| formula | system | method | remark | result |
|---|---|---|---|---|
| α-cristobalite SiO2(101) slab with single (Q3) silanols at a coverage of 4.9 nm⁻² | C atom (in C8H21N2Sn; bonded to 3 H and C; one of 3 alike) of the adsorbed product of the step O-H* + Sn(tBu)(NMe2)3 → O-Sn(tBu)(NMe2)2* + HNMe2, θ = 0.61 nm⁻² | r2SCAN ΔSCF on r2SCAN+rVV10 geometries | not checked against measurements; the product may have lower forms | core-level C 1s binding-energy shift (relative to C bonded to 3 H and C in gaseous Sn(tBu)(NMe2)3) 0.24 eV; initial-state part of the C 1s shift (relative to C bonded to 3 H and C in gaseous Sn(tBu)(NMe2)3) 0.86 eV; final-state (screening) part of the C 1s shift (relative to C bonded to 3 H and C in gaseous Sn(tBu)(NMe2)3) -0.62 eV |
| hydroxylated (-111) surface of monoclinic HfO2 with 2.3 terminal and 2.3 bridging OH groups per nm² | C atom (in C12H30N4W; bonded to 3 H and C; 2.4 Å above the adsorbate-free surface's top heavy atom; one of 3 alike) of reacted W(NtBu)2(NMe2)2 (turned into C12H31N4OW (with OH from the slab, on Hf and O)), θ = 0.57 nm⁻² | HSE06 ΔSCF on r2SCAN+rVV10 geometries | not checked against measurements; other products may be lower | core-level C 1s binding-energy shift (relative to C bonded to 3 H and C in gaseous W(NtBu)2(NMe2)2) -0.56 eV |